defect chalcopyrite HgGa2S4 in I-4 / DFT (LDA) / ΔHf: -0.68 eV per atom